DFT results

* V_O near the Si$_4$O$_5$N$_2$/Si(001) interface, d = 2.7 Å into a-Si$_4$O$_5$N$_2$ from interface 2, 2 Si nearest neighbors, E$_F$ − E$_V$(Si) = 0, O$_2$-molecule chemical potential: HSE (remark: one site in one model; not checked against measurements) formation energy (charge +1) 6.47 eV, formation energy (charge 0) 5.87 eV